Ta(NtBu)(NEt2)3 adsorbed on Ru(0001), with a quarter layer of O in hcp hollows (2×2) (coverage 0.57 per nm², intact) was studied in r2SCAN+rVV10, where its shortest bond from adsorbate Ta to surface O equals 2.37 angstrom, its shortest bond from adsorbate H to surface Ru equals 1.84 angstrom, its largest change in C–H bond distance upon adsorption equals 0.100 angstrom, its largest change in C–N bond distance upon adsorption equals -0.066 angstrom and its largest change in Ta–N bond distance upon adsorption equals 0.048 angstrom.